Q: What does optPBE-vdW give for PbSnSr8O12 (R-3, No. 148)?
A: The formation energy is -2.63 eV/atom.